Ti3Nb4V2 (space group P-1) by r²SCAN => electron occupation of the 3d subshell per titanium atom 2.9, EF-referenced center of mass of the occupied Ti 3d partial DOS -1.25 eV, electron occupation of the 4d subshell per niobium atom 4.4, EF-referenced center of mass of the occupied Nb 4d partial DOS -1.71 eV, electron occupation of the 3d subshell per vanadium atom 3.8, EF-referenced center of mass of the occupied V 3d partial DOS -1.36 eV
RhPt12Sn3 (space group P4/mmm), tin-119 Mössbauer spectra by r²SCAN => mean isomer shift δ with respect to CaSnO3 or SnO2 1.35 mm/s
TaCrIr2 (space group P4/mmm) by r²SCAN => nearest-neighbour bond length d(Cr–Ir) 2.73 Å, nearest-neighbour bond length d(Ta–Ir) 2.73 Å
Am4Zr3TiO14 (space group R-3m) by r²SCAN => ΔHf -3.50 eV atom⁻¹
Er2Ni2In (space group Cmmm) by r²SCAN => N(EF) 0.49 per eV per atom
Y2IrGeSi (space group C2/m) by r²SCAN => Y-4d N(EF) per eV per Y atom 0.53, Ir-5d N(EF) per eV per Ir atom 0.40, Ge-4s N(EF) per eV per Ge atom 0.014, Ge-4p N(EF) per eV per Ge atom 0.18, Si-3p N(EF) per eV per Si atom 0.21
NbNiIrGa (space group I-4m2) by r²SCAN => optical absorption per unit volume of a small spherical particle in water between 400 and 700 nm 9.0 μm²/μm³, optical absorption per unit volume of a small spherical particle in water between 700 and 1350 nm 2.4 μm²/μm³
Y3SbSe6 (space group Cmc2_1) by r²SCAN+rVV10 => mean atomic volume 26.8 A^3/atom
Sr2FeUO6 (space group P21/c) by r²SCAN+U => bulk elastic modulus 119 GPa
Hf2VCr3 (space group R-3m) by r²SCAN => unsigned quadrupole coupling constant (QCC) of V 1.77 MHz, frequency of the uppermost V NQR line 0.379 MHz, main component Vzz of the EFG tensor at Cr 1.09 ×10²¹ V/m², EFG asymmetry (Cr) 0.68, unsigned quadrupole coupling constant (QCC) of Cr 3.97 MHz, frequency of the uppermost Cr NQR line 2.13 MHz
Sc2ZrZn8 (space group Immm) by r²SCAN => dNN(Zn–Zn) 2.29 Å, nearest-neighbour bond length d(Sc–Zn) 2.78 Å, nearest-neighbour bond length d(Zr–Zn) 2.80 Å
LiCuMnCl6 (space group P4_2nm) by r²SCAN+U => mean atomic volume 21.9 A^3/atom